{"compound": "the reaction BH3* + F* → BH2* + HF* on Ir(211) precovered with 12.8 F per nm²", "system": "1.09 nm² cell", "method": "harmonic transition-state theory on optB88-vdW//rev-vdW-DF2", "remark": "the same calculation in rev-vdW-DF2 missed its lab check on clean surfaces' barriers; a bond is so stretched that an adsorbate may be little more than its pieces; the layer rearranges into a higher form than its reference, and a lower one may exist; an adsorbed state may be short-lived", "300 °C reverse rate constant per site at unit coverages, log10(k/s⁻¹)": -2.0}